First-principles data

Q: What does r2SCAN+rVV10 give for Zr2TiNi2Si3 (space group Cmc21)?
A: The heat of formation is -0.91 eV/atom.

Q: What does r2SCAN give for La2PdCuO6 (space group R-3, rhombohedral)?
A: The heat of formation is -2.27 eV/atom.

Task: estimate the LDA result for Na2WBr6 (space group Fm-3m, cubic).
Answer: heat of formation -1.09 eV/atom

Q: What does SevenNet-l3i5 (machine-learned potential) give for Hf2OBr5 (space group I4/mmm, tetragonal)?
A: The heat of formation is -1.61 eV/atom.

Task: estimate the HSE06 result for IrNiAg3Ru2 (space group Cm, monoclinic).
Answer: heat of formation 0.44 eV/atom

Q: What does PET-OMAD-S (machine-learned potential) give for GeSn8C (space group R3m, rhombohedral)?
A: The heat of formation is 0.37 eV/atom.

Q: What does TM give for Fe3Ag5CoNi (space group Pm, monoclinic) (remark: doubtful: it includes the strain energy of another functional's geometry)?
A: The heat of formation is 0.39 eV/atom.

Q: What does r2SCAN give for PbHgS2 (space group P4/mmm, tetragonal)?
A: The heat of formation is -0.35 eV/atom.

Q: What does r2SCAN give for Pt2Zn4InSi (space group P-6m2, hexagonal)?
A: The heat of formation is -0.29 eV/atom.

Q: What does MACE-MPA-0 (machine-learned potential) give for CoSbTe (space group Pmn21, orthorhombic)?
A: The heat of formation is -0.23 eV/atom.

Q: What does r2SCAN give for TaAg3Al2 (space group P63/mmc, hexagonal)?
A: The heat of formation is 0.11 eV/atom.

Task: estimate the vdW-DF2 result for ZrGaAl2 (space group P4/mmm, tetragonal).
Answer: heat of formation -0.35 eV/atom

Q: What does r2SCAN give for ZrNi2Hg3 (space group P6/mmm)?
A: The heat of formation is 0.28 eV/atom.

Task: estimate the PET-OMat-S (machine-learned potential) result for TiMo3Co8 (space group P3m1, trigonal).
Answer: heat of formation -0.05 eV/atom

Task: estimate the PBEsol result for MgCdZn4O6 (space group P3m1, trigonal).
Answer: heat of formation -1.58 eV/atom

Task: estimate the LDA result for PdAuSn6 (space group R-3) (remark: doubtful: it includes the strain energy of another functional's geometry).
Answer: heat of formation -0.17 eV/atom